Computed values

Task: estimate the DFT (PBE) result for V6SiAs (space group Pm-3) (-1.5% uniaxial strain along [001], other dimensions held).
Answer: density of electronic states g(E) within roughly 0.2 eV on either side of the Fermi level 1.044 states/eV per atom, strain energy per atom 3.042 meV per atom and uniaxial normal stress (compression negative) -5.147 GPa